Simulation summary

Q³ α-cristobalite SiO2(101) surface (4.9 SiOH nm⁻²), band of the bend of OH bonded to Si (2 modes per cell) at the reacting site before the step O-HfI3* + NH3 → O-HfI2(NH2)* + HI (earlier: HfI4 binds at O-H and loses I as HI), cell area 1.6 nm²
functional: rev-vdW-DF2
remark: such values missed their lab check in r2SCAN+rVV10
intensity-weighted mean harmonic frequency: 868 cm^-1